Computed values

r2SCAN gives Au replacing Sn in cassiterite (tin dioxide) (M_tot = 1 μ_B at q = 0, M_tot = 2 μ_B at q = -1) (remark: the spin is unsure; one charge would lose its carrier to a band; such energies were too low in their lab check) a vertical photoionization energy (electron release from charge -1) of 0.82 eV and a vertical emission energy if radiative (hole capture at charge -1) of 0.96 eV.

r2SCAN+rVV10 gives the reaction Y-O-H* + LaCp3 → Y-O-La(C5H5)2* + CpH (next cycle's ligand exchange; following O-H* + YCp3 → O-Y(C5H5)2* + CpH and then O-Y(C5H5)2* + H2O → O-Y(C5H5)(OH)* + CpH and then O-Y(C5H5)(OH)* + H2O → O-Y(OH)2* + CpH; the grafted Y is bonded to three O and one OH of the surface) on α-cristobalite SiO₂(101) surface with 4.9 single silanol groups/nm² (1.63 nm² surface cell) (remark: a surface group had already gained or lost an atom, unlike in the equation; the starting fragment isn't quite the equation's) a calculated gap of the thin slab with its surface states (before the step) of 5.63 eV, a calculated gap of the thin slab with its surface states (at the transition state) of 3.08 eV and a calculated gap of the thin slab with its surface states (after the step, with any gaseous product gone) of 3.79 eV.

r2SCAN+rVV10 gives Hf₀.₅Zr₀.₅O₂ in the tetragonal P42/nmc structure with Mg replacing 6.25% of the cations, charge-balanced by vacancies on 3.12% of the O sites (on a (111) polar-phase template at -2% epitaxial strain, in its own energetically favored orientation, one Hf₁₅Zr₁₅Mg₂O₆₂ quasirandom configuration) (remark: not checked against measurements; the tetragonal cell is distorted, and is tetragonal only on average) a calculated band gap (counting any defect levels) of 4.58 eV.

PBE0-D3(BJ)/SMD//B3LYP-D4 gives the reaction of HCl with the germanium silicate model compound GeF₃-OSi(OH)₃ to break the Ge–O bond under aqueous conditions (3 more waters included explicitly, 1 mol dm⁻³ etchant with its components already associated, proceeds associatively) (remark: this method missed its lab check; in ωB97M-V/SMD it lies below a neighboring minimum, so is no barrier from that side) a Gibbs energy of the third transition state relative to the separated reactants (H transfer, 25 °C) of -26.7 kJ/mol and a Gibbs energy of the fourth transition state relative to the separated reactants (H transfer, 25 °C) of -16.2 kJ/mol.

binary-encounter-Bethe (BEB) theory on G0W0 levels//ωB97X-D3(BJ) gives gaseous Ga(SMe)3 (name: tris(methanethiolato)gallium) (remark: this method missed its lab check) a peak total electron-impact ionization cross section of 24.5 Å².

harmonic transition-state theory on optB88-vdW//rev-vdW-DF2 predicts that the Ir(hfac)(CO)₂* → Ir(CF₃C(O)CC(CF₃)O)(CO)₂* + H* step on an iridium(111) surface precovered with 7.4 silicon atoms per nm² (1.61 nm² cell, hfac: hexafluoroacetylacetonate) (remark: the same calculation in rev-vdW-DF2 missed its lab check on clean surfaces' barriers; the surface itself rearranges; may be too fast, as any rise to the separated fragments isn't counted) has a log10 of the forward rate constant in s⁻¹ (200 °C) of -6.0, a log10 of the forward rate constant in s⁻¹ (300 °C) of -2.5, a log10 of the forward rate constant in s⁻¹ (400 °C) of 0.0 and a log10 of the reaction probability per collision from the gas (300 °C) of 0.0.

r2SCAN+rVV10 predicts that the ligand transfer F* + Zn(C2H5)2 → C2H5* + ZnF(C2H5), which hands C2H5 to a top Zr atom (originally bonded to 6 F) on β-ZrF₄(-111) surface (surface unit cell of 1.80 nm²) has a C-Zr distance at the transition state (a bond that the reaction forms) of 2.37 Å, a Zn-F distance at the transition state (a bond that the reaction forms) of 2.26 Å, a Zn-C distance at the transition state (a bond that the reaction breaks) of 2.15 Å and a lower bound on the transition state's imaginary frequency of 19 cm-1.

HSE06 gives the vacancy-Mg pair (V_Ga–Mg_Ga) in monoclinic gallium oxide (first Ga site 4-coordinate by O, mean 1.84 Å, second Ga site 4-coordinate by O, mean 1.84 Å, spin-only moments 2 μB (charge +2) and 1 μB (charge +1)) (remark: the same atoms are lower as another defect; such energies were too low in their lab check) a vertical emission energy if radiative (electron capture at charge +2) of 2.21 eV.

r2SCAN gives an O atom (bonded to 1 In and 2 Ga; 2.98 Å from the defect) at an O vacancy holding two H (charge 0; as two H on metals; the missing O was bonded to 2 In and 1 Ga; nearest metals Ga at 1.9 Å, Ga at 2.7 Å, In at 2.9 Å, Ga at 3.2 Å and In at 3.3 Å) in amorphous In-Ga oxide (In:Ga = 1:2) (remark: not checked against measurements; a learned potential made the glass; with the core hole its sign may differ) an initial-state O 1s binding-energy shift (relative to its element's mean in the defect-free film) of 0.07 eV and an initial-state O 1s binding-energy shift (relative to the same atom without the defect) of -0.04 eV.

LAK on r2SCAN geometries predicts that an O atom (bonded to 3 Ga at 1.83 to 2.09 Å) in gallium zinc oxide (amorphous, 5 Ga per 1 Zn) (melt-quench model no. 8, without defects) (remark: such values missed their lab check; a learned potential made the glass) has a quadrupole coupling C_Q of ¹⁷O of 4.64 MHz.

transition-state theory on r2SCAN+rVV10 with PBEsol's prefactor predicts that a single Ni adatom at a close-packed step of Ta(110) (remark: this method missed its lab check on barriers; the program warned about an electronic state; the slab's magnetism may be an artefact; the prefactor is assumed, and may be tenfold off) has a rate per path of descending the step by exchange (25 °C) of 0.40 s⁻¹, a rate per path of descending the step by exchange (100 °C) of 140 s⁻¹, a rate per path of descending the step by exchange (250 °C) of 110000 s⁻¹ and a rate per path of descending the step by exchange (400 °C) of 4.4e+06 s⁻¹.

r2SCAN+rVV10//rev-vdW-DF2 gives SiCl₂I₂(ads) on CoSi₂(110) with Co/Si termination (remark: the same calculation in rev-vdW-DF2 missed its lab check on binding energies) a harmonic free energy of adsorption at 10 Pa (200 °C) of 0.28 eV, a harmonic free energy of adsorption at 10 Pa (300 °C) of 0.54 eV and a harmonic free energy of adsorption at 10 Pa (400 °C) of 0.80 eV.

rev-vdW-DF2 predicts that the saddle-point configuration for an inward F hop at the (Si,Ti)-terminated TiSi(210) surface (axes b < c < a, the most weakly bound atom of an adsorbed layer of 5.1 F atoms/nm² (5 per cell), with the others left on the surface, between its most stable site up to 2.15 Å deep and that 2.15 to 4.3 Å deep) has a largest displacement of a host atom (in the cell, from all its F atoms together) of 0.91 Å and a strain energy of the host lattice (in the cell, from all its F atoms together) of 4.47 eV.

rev-vdW-DF2 on r2SCAN+rVV10 geometries predicts that one Ar atom in amorphous Y2Si2O7 (at one cell's lowest site, centred 2.56 Å from the nearest atom of the undisturbed glass, closest contact Ar to O 2.74 Å) (remark: not checked against measurements; a learned potential made the glass) has a solution energy (from the free gas, negative if bound) of 0.41 eV.

LDA predicts that a rock-salt SrO supercell with 8 of its 16 Sr atoms replaced by Ba (SG P1, 1 SQS cell, unstressed) (remark: not checked against measurements) has a calculated band gap of 1.99 eV.

PBEsol on rescaled r2SCAN geometries gives the P interstitial in Ni₂Al₃ in P-3m1, No. 164 (lowest-energy site, P referenced to PH₃ with H₂ as by-product) (remark: not checked against measurements) a solution energy (without zero-point energy) of 0.56 eV and a solution energy (with zero-point energy from r2SCAN) of 0.38 eV.